DFT results

crystal, case, functional, remark, bond dissociation energy at 0 K [eV]
the gas-phase dissociation BCl3(NCMe) → BCl2(NCMe) + Cl, NCMe: acetonitrile, B2GP-PLYP-D3(BJ)//ωB97X-D3(BJ), not checked against measurements, 3.65
W(CO)₄ → W(CO)₃ + CO (gas phase), -, ωB97M-V//ωB97X-D3(BJ), not checked against measurements, 1.81
gas-phase dissociation ZrF(NMe2)2 → ZrF(NMe2) + NMe2, -, ωB97M-V//ωB97X-D3(BJ), not checked against measurements; a ground state's spin is unsure, 4.07
the gas-phase dissociation SF6 → SF5 + F, -, r2SCAN-D4//ωB97X-D3(BJ), not checked against measurements, 4.16